Computed values

r2SCAN+rVV10 run on Zr2NaBTe2 [P-3m1, trigonal] finished: net spin moment = 0.00 μ_B/atom